DFT results

| crystal | space group | system | theory | remark | result |
|---|---|---|---|---|---|
| cubic Ta | Im3̄m | interstitial helium atom at the 1/2⟨111⟩ screw dislocation, Burgers vector 1/2⟨111⟩, line along ⟨111⟩, one defect per 8.5 Å of line | GGA-PBEsol | - | d_NN(He) in the bulk 1.99 Å; Löwdin charge of He in the bulk 0.26 e |
| cubic IrAl | Pm3̄m | V_Ir–He complex | RPBE on rescaled r2SCAN geometries | not checked against measurements; the real crystal is probably full of vacancies, unlike this ideal one | log₁₀ c_v for 50% He trapping at 100 °C (c_v in vacancies per host atom) -55.1; log₁₀ c_v for 50% He trapping at 400 °C (c_v in vacancies per host atom) -30.3; log₁₀ c_v for 50% He trapping at 800 °C (c_v in vacancies per host atom) -18.9 |
| amorphous In-Zn oxide (In:Zn = 1:5) | - | O atom (bonded to 5 Zn; 2.71 Å from the defect) at an O vacancy (charge 0; the missing O was bonded to 2 In and 2 Zn; nearest metals In at 1.5 Å, Zn at 2.0 Å, In at 2.5 Å, Zn at 2.5 Å and Zn at 3.3 Å) | HSE06 on r2SCAN geometries | such values missed their lab check; a learned potential made the glass; includes a lasting rearrangement of the glass | nuclear quadrupole coupling constant C_Q of ¹⁷O -2.11 MHz |
| Al(N(CH3)2)3 adsorbed on Al-terminated θ-CuAl2(001) precovered with 3.3 (Cp) per nm² | - | 1.83 nm² cell | rev-vdW-DF2 | this method missed its lab check on clean surfaces | adsorption energy E_ads (negative = bound) -0.91 eV |
| SiH₂CH₃ on N(CH₃)₂-covered, Si-terminated TaSi₂(101̄2) (N(CH₃)₂ coverage 3.9 nm⁻²) | - | 1.53 nm² cell | rev-vdW-DF2 | the surface itself rearranges | minimum Si(ads)-Si(surf) bond distance 2.55 Å; nearest-neighbour Si_ads–Ta_surf distance 2.58 Å; nearest-neighbour H_ads–Ta_surf distance 1.88 Å; length of the C–H bond in the adsorbed state 1.10 Å; length of the C–Si bond in the adsorbed state 1.89 Å; largest Si-H bond length inside the adsorbate 1.70 Å |
| amorphous In-Ga-Zn-O (In:Ga:Zn = 1:4:1) | - | In atom (bonded to 6 O; 3.98 Å from the defect) at an O vacancy holding one H (charge -1; as H on metal; the missing O was bonded to 3 Ga; nearest metals Ga at 1.5 Å, Ga at 2.1 Å, Ga at 2.4 Å, Ga at 3.7 Å and Ga at 3.8 Å) | HSE06 on r2SCAN geometries | such values missed their lab check, which had only other elements; a learned potential made the glass; metals trap two of the electrons, and in HSE06 such forms are almost never as stable as charge +1 | indium-115 quadrupolar coupling C_Q 238 MHz |
| wurtzite Al₀.₆₇Sc₀.₃₃N(0001) thin-film capacitor with its top and bottom Mo(110) electrodes shorted together | - | 8 cation planes thick, ordered alloy with zigzag chains of the rarer cation, at -2% biaxial strain, bcc Mo strained to fit the film, abrupt single-domain model, planes counted from the interface that the polarization points away from | r2SCAN+rVV10 | not checked against measurements; the electrode is strained by up to 6.3% | average Bader charge of the cations in cation plane 7 2.22 e; average Bader charge of the cations in cation plane 8 2.02 e |
| lone Ni adatom on 1.5% biaxially compressed Mo(110) | - | - | r2SCAN+rVV10 | - | nearest-neighbour distance to Mo at the preferred adsorption site 2.38 Å; z_ad − z_top(clean) at the lowest-energy site 1.77 Å; Bader charge q in the most favorable site -0.39 e; abs(m_s) of the adatom from Hirshfeld partitioning, lowest-energy adsorption site 0.00 Bohr magnetons |
| low-cristobalite SiO₂(101) (single-silanol coverage: 4.9 nm⁻²) | - | band of the bend of OH bonded to Hf and Si (one mode per cell) at the reacting site after the step O-H* + HfCp(NMe2)3 → O-Hf(NMe2)3* + CpH, 1.6 nm² cell | r2SCAN+rVV10 | not checked against measurements; the product may have lower forms | infrared intensity per cell for polarization perpendicular to the surface 57 km/mol |
| gas-phase reaction Zr(NH₂)₂Cl₂ + NH₃ → Zr(NH₂)₃Cl + HCl | - | - | collision-limit rate theory on PBE0-D3(BJ)//ωB97X-D3(BJ) | the same calculation in ωB97M-V missed its lab check on rates; no saddle was found, and the real rate may be far lower | log10 of an upper bound on the high-pressure-limit rate coefficient in cm³ molecule⁻¹ s⁻¹ at 100 °C -23.4; log10 of an upper bound on the high-pressure-limit rate coefficient in cm³ molecule⁻¹ s⁻¹ at 200 °C -20.4; log10 of an upper bound on the high-pressure-limit rate coefficient in cm³ molecule⁻¹ s⁻¹ at 300 °C -18.4; log10 of an upper bound on the high-pressure-limit rate coefficient in cm³ molecule⁻¹ s⁻¹ at 400 °C -17.0 |
| Pt interstitial in a-Al₂O₃ | - | mean over cells' lowest sites | r2SCAN+rVV10 on r2SCAN geometries | not checked against measurements; a learned potential made the glass; inside a band | (+3/+2) defect level above the top of the valence band -0.19 eV |
| short-circuited Mo(110)/ZrO₂(001)/Mo(110) capacitor with a polar Pca2_1 film | - | 8 cation planes thick, bcc Mo strained to fit the film, abrupt single-domain model, polarization counted from cubic fluorite, with 1/2 O removed for each outermost cation at its top interface, polarized away from the top interface | r2SCAN+rVV10 | not checked against measurements; includes any change in the interface's reconstruction | formation energy of the O-deficient interface from the stoichiometric one, referenced to O₂ at 0 K without correction 4.51 eV per O removed |